Computed values

crystal	system	method	mean length of its Mo–S bonds with the surface prior to the kick [Å]	mean length of its O–Mo bonds with the surface prior to the kick [Å]	d_Mo–O (intragroup, before kick) [Å]	total QTAIM charge of the group prior to recoil [e]	q_Bader of the kicked Mo (before the kick) [e]	pre-recoil average Bader net charge of the molybdenum atoms bonded to it [e]
monolayer MoS2 with O substituting for S at 0.7 per nm²	recoil ejection of MoO from the surface, kick along the outward normal to the group MoO as a whole with ligands that it shared with its neighbours, which has 5 Mo-S and 2 O-Mo bonds to the surface and whose Mo lies 1.63 Å below the highest atom, 1.40 nm² cell at 0 K	r²SCAN	2.41	2.07	2.07	0.31	1.25	1.25